DFT results

Formula & Case & Method & Remark & Algebraically smaller principal strain of the electrode made commensurate with the film (compression negative) [%] & Highest eigenvalue of the in-plane strain tensor of the electrode matched to the film (tension positive) [%] \\
\hline
HfO$_{2}$ (tetragonal, P42/nmc, (100) orientation) between the Ta-terminated (111) faces of two TaN electrodes shorted together & film of 8 cation layers held to the polar phase's cell, pseudocubic indexing, 4-fold axis in-plane and aligned with the polar phase's long axis, rock-salt (B1) TaN in-plane strained to the film, abrupt, single domain & r2SCAN+rVV10 & not checked against measurements & -3.1 & -2.8 \\
wurtzite Ga$_{0.67}$Sc$_{0.33}$N(0001) film sandwiched between N-terminated HfN(111) electrodes under short-circuit conditions & 8 cation layers thick, ordered alloy with minority cations in zigzag chains, rock-salt HfN strained to match the film, abrupt interfaces, single domain & r2SCAN+rVV10 & not checked against measurements & 3.6 & 3.6 \\